baddeleyite (ZrO<sub>2</sub>), hydrogen-scandium pair (H<sub>i</sub>–Sc<sub>Zr</sub>), charge -1, spin 1/2, about C1 symmetry, nucleus: O with 4 Zr at 2.16 to 2.28 Å, 3.98 Å from the atom with the most spin | PBEsol on HSE06 geometries (remark: this charge is never the stable one) | isotropic hyperfine interaction with the oxygen-17 nucleus 0.10 MHz | anisotropic ¹⁷O hyperfine coupling constant b (A∥ = a + 2b) -2.64 MHz | spin density integrated over the atom's Voronoi cell 0.023 electrons
sapphire (Al<sub>2</sub>O<sub>3</sub>), zinc-fluorine pair (ZnAl–FO), charge +1, spin 1/2, about C1 symmetry, nucleus: O with 4 Al at 1.87 to 2.03 Å, 2.51 Å from the atom with the most spin | r2SCAN on HSE06 geometries (remark: in a test radical the isotropic part was over 25% off the all-electron value) | isotropic hyperfine interaction with the oxygen-17 nucleus -18.9 MHz | anisotropic ¹⁷O hyperfine coupling constant b (A∥ = a + 2b) -21.2 MHz
HfO2 (Pca21), Al on Hf's site next to Al on Hf's site, charge -1, spin 1/2, about C1 symmetry, nucleus: O with 1 Al at 1.86 Å and 1 Hf at 2.20 Å, with the most spin | DFT-HSE06 (remark: this charge is never the stable one; the electron may be partly the host's own) | isotropic hyperfine interaction with the oxygen-17 nucleus -48.3 MHz | anisotropic ¹⁷O hyperfine coupling constant b (A∥ = a + 2b) -113 MHz | ¹⁷O nuclear quadrupole coupling e²Qq/h -12.0 MHz | asymmetry of the EFG tensor 0.50 | spin density integrated over the atom's Voronoi cell 0.729 electrons | spin-up minus spin-down s occupation in the atom's PAW sphere 0.011 electrons
wurtzite ZnO, nitrogen-silver pair (NO–AgZn), charge -1, spin 1/2, about C3v symmetry, nucleus: O with 4 Zn at 1.95 to 1.99 Å, 3.29 Å from the atom with the most spin, mean of 6 alike | DD-PBE0 on HSE06 geometries | isotropic hyperfine interaction with the oxygen-17 nucleus 1.69 MHz | anisotropic ¹⁷O hyperfine coupling constant b (A∥ = a + 2b) -0.18 MHz | ¹⁷O nuclear quadrupole coupling e²Qq/h -0.34 MHz | spin density integrated over the atom's Voronoi cell -0.001 electrons
α-quartz SiO<sub>2</sub>, tin-hafnium pair (SnSi–HfSi), charge -1, spin 1/2, about C1 symmetry, nucleus: O with 2 Si at 1.61 to 1.62 Å, 3.14 Å from the atom with the most spin | PBEsol on HSE06 geometries (remark: a lower, rearranged state exists) | isotropic hyperfine interaction with the oxygen-17 nucleus -39.7 MHz | anisotropic ¹⁷O hyperfine coupling constant b (A∥ = a + 2b) -3.79 MHz | ¹⁷O nuclear quadrupole coupling e²Qq/h -5.38 MHz | spin density integrated over the atom's Voronoi cell 0.060 electrons
ordered Hf<sub>0.5</sub>Zr<sub>0.5</sub>O<sub>2</sub> (Pc, No. 7), hydrogen-gallium pair (H<sub>i</sub>–Ga<sub>Hf</sub>), polar orthorhombic phase, Hf and Zr in alternate (001) planes, charge +1, spin 1/2, about C1 symmetry, nucleus: O with 2 Hf at 2.10 to 2.18 Å, 1 Zr at 2.25 Å and 1 O at 2.27 Å, 2.27 Å from the atom with the most spin | r2SCAN on HSE06 geometries (remark: a lower, rearranged state exists; in a test radical the isotropic part was over 25% off the all-electron value) | isotropic hyperfine interaction with the oxygen-17 nucleus -73.3 MHz | anisotropic ¹⁷O hyperfine coupling constant b (A∥ = a + 2b) -61.6 MHz
anatase TiO<sub>2</sub> (I4<sub>1</sub>/amd, No. 141), bismuth replacing titanium (BiTi), charge 0, spin 1/2, about D2d symmetry, nucleus: O with 3 Ti at 1.88 to 2.04 Å, 4.35 Å from the atom with the most spin, mean of 4 alike | PBEsol on HSE06 geometries (remark: this charge is never the stable one) | isotropic hyperfine interaction with the oxygen-17 nucleus -4.77 MHz | anisotropic ¹⁷O hyperfine coupling constant b (A∥ = a + 2b) -2.75 MHz | ¹⁷O nuclear quadrupole coupling e²Qq/h -0.92 MHz | spin density integrated over the atom's Voronoi cell 0.017 electrons
hexagonal La<sub>2</sub>O<sub>3</sub>, manganese replacing lanthanum (MnLa), charge +2, spin 1, about C3v symmetry, nucleus: O with 1 Mn at 1.73 Å and 3 La at 2.46 Å, 1.73 Å from the atom with the most spin | PBEsol on HSE06 geometries | isotropic hyperfine interaction with the oxygen-17 nucleus -1.72 MHz | anisotropic ¹⁷O hyperfine coupling constant b (A∥ = a + 2b) 6.57 MHz | ¹⁷O nuclear quadrupole coupling e²Qq/h -5.49 MHz | spin density integrated over the atom's Voronoi cell 0.092 electrons
cubic Y2O3 (Ia-3), N on O's site next to N on O's site, charge -1, spin 1/2, about C2 symmetry, nucleus: O with 4 Y at 2.25 to 2.32 Å, 2.99 Å from the atom with the most spin, mean of 2 alike | DFT-HSE06 (remark: this charge is never the stable one) | isotropic hyperfine interaction with the oxygen-17 nucleus -1.32 MHz | anisotropic ¹⁷O hyperfine coupling constant b (A∥ = a + 2b) -1.20 MHz | ¹⁷O nuclear quadrupole coupling e²Qq/h -0.83 MHz | asymmetry of the EFG tensor 0.33 | spin density integrated over the atom's Voronoi cell 0.006 electrons | N<sub>p</sub>↑ − N<sub>p</sub>↓ in the atom's PAW sphere 0.005 electrons
hafnon (HfSiO<sub>4</sub>), boron-boron pair (BSi–BSi), charge -1, spin 1/2, about C1 symmetry, nucleus: O with 1 B at 1.44 Å and 2 Hf at 2.13 to 2.21 Å, 2.48 Å from the atom with the most spin | DFT-HSE06 (remark: this charge is never the stable one) | isotropic hyperfine interaction with the oxygen-17 nucleus -4.61 MHz | anisotropic ¹⁷O hyperfine coupling constant b (A∥ = a + 2b) -8.75 MHz | ¹⁷O nuclear quadrupole coupling e²Qq/h -3.75 MHz | asymmetry of the EFG tensor 0.51 | spin density integrated over the atom's Voronoi cell 0.049 electrons | spin-up minus spin-down s occupation in the atom's PAW sphere 0.001 electrons
alpha-quartz GeO<sub>2</sub>, silicon-aluminum pair (SiGe–AlGe), charge 0, spin 1/2, about C1 symmetry, nucleus: O with 1 Si at 1.60 Å and 1 Al at 1.70 Å, 2.72 Å from the atom with the most spin | r2SCAN on HSE06 geometries (remark: HSE06, which gave the structure, may spread the hole too far; in a test radical the isotropic part was over 25% off the all-electron value) | isotropic hyperfine interaction with the oxygen-17 nucleus -6.23 MHz | anisotropic ¹⁷O hyperfine coupling constant b (A∥ = a + 2b) -11.6 MHz
B1 MgO, scandium-fluorine pair (ScMg–FO), charge +1, spin 1/2, about C2v symmetry, nucleus: O with 5 Mg at 2.04 to 2.12 Å and 1 Sc at 2.16 Å, 2.16 Å from the atom with the most spin | DD-PBE0 on HSE06 geometries | isotropic hyperfine interaction with the oxygen-17 nucleus 0.88 MHz | anisotropic ¹⁷O hyperfine coupling constant b (A∥ = a + 2b) -4.50 MHz | ¹⁷O nuclear quadrupole coupling e²Qq/h -0.72 MHz | spin density integrated over the atom's Voronoi cell 0.039 electrons